DFT-HSE06 gives orthorhombic SnAg2Te2Se (Cmc21) a calculated band gap of 0.53 eV.